Crystal, Symmetry, System, Functional, Calculated band gap [eV], measured
Cd₂MgTe₃, I-4m2, -, PBEsol, 1.15, -
HfTi₂C₂N, I4mm, on the lattice of Ti2VC2N, PW91, 0.00, -
zinc-blende CdTe, F-43m, -2% uniaxial strain along [111], GW (G₀W₀@PBE), 1.32, "unstrained CdTe (cubic, F-43m): band gap 1.45 eV"
AuYO₂, P6₃/mmc, -, GW (G₀W₀@PBE), 3.70, -